Computed values

Crystal & Case & Method & Remark & Zirconium 3d5/2 core-electron binding energy shift (ΔCEBE) from the same level in the substrate [eV] & Zr 3d5/2 initial-state shift vs. the substrate line [eV] & Zr 3d5/2 XPS shift due to final-state effects, measured from the substrate's own peak [eV] \\
\hline
clean m-ZrO$_{2}$($\bar{1}$11) & surface Zr atom (bonded to 6 O, and to O of the adsorbate; 1.4 Å below the adsorbate-free surface's top heavy atom) beside adsorbed atomic O, surface coverage 0.75 nm⁻² & r2SCAN ΔSCF on r2SCAN+rVV10 geometries & its lab check passed, but had no case like this; less sure for a transition metal in a compound & 0.23 & 0.13 & 0.10 \\